Simulation summary

Pca21-phase ZrO₂ with scandium on 6.25% of its cation sites, 1.56% of its O sites vacant to compensate and a further 1.56% vacant without compensation, no applied stress, random alloy modelled by one Zr₃₀Sc₂O₆₂ SQS, single-domain, axis convention: 1 the longest axis, 3 parallel to P on the fluorite-referenced branch by DFT-r2SCAN (remark: not checked against measurements) => piezoelectric constant e33 -1.40 C/m², piezoelectric constant e31 -1.46 C/m², piezoelectric constant e32 -1.59 C/m², piezoelectric constant e15 -0.21 C/m², piezoelectric constant e24 0.75 C/m²